{"formula": "Li₁₆Nb₂N₈O", "sg": "R3̄, #148", "case": "under biaxial strain of -0.8% in the (0001) plane", "xc": "PBE", "electron effective mass [m_e]": 1.04}
{"formula": "Sc4InN5", "sg": "Immm", "case": "-1.2% uniaxial strain along [001]", "xc": "PBEsol", "electron effective mass [m_e]": 0.29}
{"formula": "ordered Si₀.₂₅Ge₀.₇₅O₂", "sg": "C2, #5", "xc": "PBE", "electron effective mass [m_e]": 0.53}
{"formula": "kyawthuite (bismuth antimonate)", "case": "applied [010]–[001] shear of +3.6%", "xc": "PBE+D3(BJ)", "electron effective mass [m_e]": 0.72}